Computed values

Within r2SCAN+rVV10, the band of the antisymmetric Ru-C stretch of CH bonded to two C and Ru (mixed with the skeletal bend at CH bonded to two C and Ru; one mode per cell) at the reacting site before the step O-Ru(C5H5)* + HCOOH → O-Ru(O2CH)* + CpH (earlier: RuCp2 binds at O-H and loses Cp as CpH) on Q³ α-cristobalite SiO2(101) surface (4.9 SiOH nm⁻²) (cell covering 1.6 square nanometres) (remark: not checked against measurements) is found to have an infrared intensity per cell for polarization perpendicular to the surface of 1.1 km/mol.
Within r2SCAN ΔSCF on r2SCAN+rVV10 geometries, a surface Hf atom (bonded to 6 O, and to Cl of the adsorbate; 3.3 Å below the adsorbate-free surface's top heavy atom) beside intact adsorbed GaCl3 on amorphous HfO2 bearing 6.7 OH groups per square nanometer (θ = 0.84 nm⁻²) (remark: its lab check passed, but had no case like this; one small patch, and a learned potential made the glass; its calibration, in a metal, may not carry over; a bond of the surface opens; less sure for a transition metal in a compound) is found to have a Hf 4f7/2 binding energy (referenced to the vacuum level of the adsorbate-free surface, calibrated to one measured line) of 20.83 eV.
Within DFT-r2SCAN, a Ga atom (bonded to 5 O; 3.89 Å from the defect) at interstitial H (charge +1; as a hydroxyl; nearest metals Ga at 2.3 Å, In at 2.4 Å, Ga at 2.5 Å, In at 2.7 Å and Ga at 2.8 Å) in amorphous InGaO_x (In/Ga = 1/5) (remark: not checked against measurements; a learned potential made the glass; without the cell's charged background, about 0.2 eV higher per unit of positive charge; with the core hole its sign may differ) is found to have a Ga 1s BE shift (initial state only) vs. mean Ga BE of the defect-free film of 0.15 eV and an initial-state ΔBE(Ga 1s) vs. the same atom without the defect of 0.10 eV.
Ca on Ga's site next to Mn on Ga's site in wurtzite GaN in P63mc (in its lowest form at each charge) was studied in DFT-HSE06 (remark: not checked against measurements), where its lowest principal value of the force dipole tensor at defect charge q = 0 (positive when it dilates the crystal) equals 7.1 eV, its second-largest principal component of the elastic dipole tensor for charge state 0 (positive if the defect expands the lattice) equals 12.8 eV and its largest eigenvalue of the defect force-dipole tensor at charge 0 (positive when the defect expands the lattice) equals 16.9 eV.
The etch step (*Si)3SiI + HI(g) → (*Si)2SiI2 + *SiH (HI breaking the Si-Si back bond) on H-Si(111) surface with each top Si atom singly terminated (computational cell spanning 1.15 nm² in the surface plane) was studied in r2SCAN+rVV10 (remark: its k-points omit Γ, so the gap may be too wide), where its vacuum-referenced highest occupied eigenvalue of the slab prior to the step equals -5.22 eV and its slab conduction band minimum (CBM) including surface states, relative to vacuum, before reaction equals -3.80 eV.
the transition state for diffusion of Cl into the Si-terminated C49-TiSi2(021) surface (axes a < c < b, 1.2 Cl atoms/nm², between its most stable site up to 2.37 Å deep and that 2.37 to 4.73 Å deep) was studied in rev-vdW-DF2 (remark: the real surface would probably be partly covered by its own adatoms; the saddle leads to a state with a displaced host atom), where its perpendicular height of chlorine measured from the outermost atoms of the clean surface equals -4.67 Å, its Cl–Si nearest-neighbour distance equals 2.14 Å, its Cl–Ti nearest-neighbour distance equals 2.22 Å and its net Bader charge of Cl equals -1.03 e.
Within DFT-HSE06, the gallium-vacancy pair (GaAs–VAs) in zinc-blende gallium arsenide in F-43m (charge +2, spin 1/2, about Cs symmetry, nucleus: Ga with 4 As at 2.45 to 2.47 Å, 6.15 Å from the atom with the most spin, mean of 2 alike) (remark: probably depends on the cell's size; the isotropic part lacks core polarization) is found to have a Fermi contact term for ⁶⁹Ga of 18.8 MHz and an axial hyperfine coupling constant b of ⁶⁹Ga (with A∥ = a + 2b) of 6.53 MHz.
The sulfur-hydrogen pair (S_P–H_i) in zinc-blende indium phosphide in F-43m (charge 0, C3v symmetry, local vibrational mode: the 4th highest of 4 found about its light atoms, in a phonon gap) was studied in DFT-r2SCAN (remark: its lab check passed, but had no case like this; the structure may be metastable in r2SCAN), where its harmonic isotope shift for ³²S → ³⁴S at the S atom of the defect equals -3.7 cm⁻¹.